DFT results

* Bi3(O2)(PO4)3 (C2): r2SCAN average net Bader charge per Bi atom 2.16 e, average net Bader charge per P atom 3.87 e, average net Bader charge per O atom -1.29 e
* triclinic C8H24F6N7NiP (P-1, triclinic): r2SCAN+rVV10 stiffness matrix element C44 8.0 GPa, stiffness matrix element C55 13.4 GPa, stiffness matrix element C66 9.4 GPa, stiffness matrix element C14 -1.1 GPa, stiffness matrix element C15 0.6 GPa, stiffness matrix element C16 0.5 GPa
* CeAm2N3 (Immm): r2SCAN volume-normalized absorption cross section of a small nanosphere in water (400–700 nm) 12 μm²/μm³, volume-normalized absorption cross section of a small nanosphere in water (700–1350 nm) 12 μm²/μm³
* monoclinic Cs2MnP4O12 (P2_1/c, monoclinic): r2SCAN+U m_e* (DOS) 0.50 m_e, effective density of states in the conduction band at 300 K 8.8e+18 per cm³, CB1–CB2 separation within the CBM spin channel 0.70 eV, effective hole mass 48 m_e, valence band DOS mass 14 m_e, valence-band effective DOS at 300 K 1.3e+21 per cm³
* VCo3Ni4 (I4/mmm): r2SCAN formation energy from the elements -0.06 eV atom⁻¹
* hexagonal MgNi3Si2 (P6/mmm, hexagonal): r2SCAN real part of the dielectric function at 633 nm -5.4, optical dielectric constant (imaginary part, 633 nm) 22
* orthorhombic SrCoZn (Imma, orthorhombic): r2SCAN average Bader volume of Sr 18.4 Å^3, average Bader volume of Co 20.6 Å^3, average Bader volume of Zn 20.7 Å^3
* monoclinic K2LiPO4 (C2/m, monoclinic): r2SCAN stiffness matrix element C11 66.0 GPa, stiffness matrix element C12 47.1 GPa, stiffness matrix element C13 30.3 GPa, stiffness matrix element C22 84.5 GPa, stiffness matrix element C23 24.9 GPa, stiffness matrix element C33 95.3 GPa
* Sr3Ir2Sn4 (C2/m): r2SCAN lightness (L*) 72, a* value 1, color parameter b* 1, C* (CIELAB color) 2
* trigonal MnGaIO6 (P-31c, trigonal): r2SCAN shifted to the HSE06 gap n_o(589 nm) 2.02, refractive index along the c axis at 589 nm 1.98
* orthorhombic MgZr5Ni6 (Immm, orthorhombic): r2SCAN reflectivity at 450 nm 45 %, reflectivity at 550 nm 47 %, reflectivity at 633 nm 45 %, reflectivity at 650 nm 46 %
* rhombohedral Na3Cd3ReO8 (R-3m, rhombohedral): HSE06 calculated band gap 2.84 eV
* monoclinic KNa2HgF8 (P2/m, monoclinic): r2SCAN nearest-neighbour spacing d(F–F) 1.96 Å, d_NN(Hg–F) 2.08 Å, d_NN(Na–F) 2.28 Å, d_NN(K–F) 2.66 Å
* tetragonal PuP2S6 (P4_2/m, tetragonal): r2SCAN+rVV10 effective mass of conduction electrons within the a–b plane 14 m_e
* AuRuTe4 (P2/m): r2SCAN+rVV10 electron occupation of the 5p subshell per tellurium atom 4.1, occupied Te 5p band centre relative to E_F -3.20 eV
* triclinic CuSb2F12 (P-1, triclinic): r2SCAN+rVV10 stiffness matrix element C45 2.4 GPa, stiffness matrix element C46 1.7 GPa, stiffness matrix element C56 -4.2 GPa
* orthorhombic La2Pd4Zn5 (Fmmm, orthorhombic): r2SCAN stiffness matrix element C44 38.0 GPa, stiffness matrix element C55 40.0 GPa, stiffness matrix element C66 37.2 GPa
* orthorhombic LaCeTaN4 (Cmcm, orthorhombic): r2SCAN shifted to the HSE06 gap calculated optical absorption onset relative to E_g 0.01 eV, energy at which direct absorption first reaches 10 per micrometre 1.69 eV, 589 nm absorption coefficient due to k-conserving transitions 25 per μm, ideal solar cell efficiency for a 0.5 μm thick absorber with direct absorption only 32.9 %
* orthorhombic YTeS (Immm, orthorhombic): r2SCAN+rVV10 average Bader volume of Y 15.2 Å^3, average Bader volume of Te 34.5 Å^3, average Bader volume of S 28.5 Å^3
* tetragonal SrMg2PtSn (I4mm, tetragonal): r2SCAN lightness (L*) 80, a* value -4, color parameter b* 5, C* (CIELAB color) 6
* rhombohedral La2Pd15Ag2 (R-3m, rhombohedral): r2SCAN La 5d contribution to N(E_F) in states per eV per La atom 0.26, La 4f contribution to N(E_F) in states per eV per La atom 0.027, Pd 4d contribution to N(E_F) in states per eV per Pd atom 1.07, Ag 4d contribution to N(E_F) in states per eV per Ag atom 0.058
* tetragonal SrIrPtGa2 (P4/nmm, tetragonal): r2SCAN density of states at the Fermi level with spin-orbit coupling 0.51 per eV per atom
* hexagonal SrMgPt (P-62m, hexagonal): r2SCAN electron occupation of the 5d subshell per platinum atom 9.6, occupied Pt 5d band centre relative to E_F -2.97 eV
* rhombohedral CuFe3Cr8S16 (R3m, rhombohedral): r2SCAN EFG tensor eigenvalue V_zz for Cu 0.05 ×10²¹ V/m², electric field gradient asymmetry η at the copper nucleus 0.00, magnitude of the Cu quadrupole coupling constant 0.278 MHz, highest-frequency Cu NQR line 0.139 MHz